Simulation summary

Crystal	Space group	Case	Functional	Remark	Result
titanium(III) nitride	Fm-3m	tungsten impurity atoms dissolved, rich limits set by the pure elements or spontaneous vacancies, ignoring other compounds	PBEsol on r2SCAN geometries	the same calculation in r2SCAN missed its lab check	activation energy for Ti-vacancy-mediated diffusion at equilibrium under Ti-rich conditions, referenced to the most stable site 6.94 eV; activation energy for Ti-vacancy-mediated diffusion at equilibrium under N-rich conditions, referenced to the most stable site 4.40 eV
pentatitanium trisilicide	P6_3/mcm	gold impurity atoms dissolved, rich limits set by the pure elements or spontaneous vacancies, ignoring other compounds	RPBE on r2SCAN geometries	the same calculation in r2SCAN missed its lab check	activation energy for Ti-vacancy-mediated diffusion at equilibrium under Ti-rich conditions, referenced to the most stable site 6.62 eV; activation energy for Ti-vacancy-mediated diffusion at equilibrium under Si-rich conditions, referenced to the most stable site 3.70 eV
TiB2	P6/mmm	dissolved Co, rich limits set by the pure elements or spontaneous vacancies, ignoring other compounds	r2SCAN meta-GGA	this method missed its lab check; may not be converged with the cell's size; this route is in doubt	activation energy for Ti-vacancy-mediated diffusion at equilibrium under Ti-rich conditions, referenced to the most stable site 12.26 eV; activation energy for Ti-vacancy-mediated diffusion at equilibrium under B-rich conditions, referenced to the most stable site 6.73 eV
dititanium nitride	P4_2/mnm	tin impurity atoms dissolved, rich limits set by the pure elements or spontaneous vacancies, ignoring other compounds	r2SCAN meta-GGA	this method missed its lab check; this route is in doubt	activation energy for Ti-vacancy-mediated diffusion at equilibrium under Ti-rich conditions, referenced to the most stable site 4.81 eV; activation energy for Ti-vacancy-mediated diffusion at equilibrium under N-rich conditions, referenced to the most stable site 2.60 eV